Calculations on Hg3Cd5S5Se3 (P3m1) with PET-MAD-S 1.6 (machine-learned potential) yield a volume per atom of 27 Å3/atom.

As measured, CdO (rocksalt, Fm-3m) has a smallest direct gap of 2.35 eV (direct optical gap). Calculations on CdO (cadmium monoxide) (Pm-3n) with GW (G0W0 from HSE06) yield a theoretical minimum direct band gap of 1.652 eV.